Calculated properties

One impact of a neutral 25 eV Ne atom on Si(100)-(2×1), with one Cl on each dimer atom (incident along the normal, on a line that passes 1.91 Å from Si 1.2 Å below the top and 0.14 Å from Si 2.5 Å below the top, slab at 0 K, at the moment of the greatest force on the projectile) was studied in r²SCAN+rVV10 on r²SCAN geometries (remark: not checked against measurements; one trajectory, not a mean), where its P.E. w.r.t. the resting slab and a non-interacting projectile equals 16.09 eV.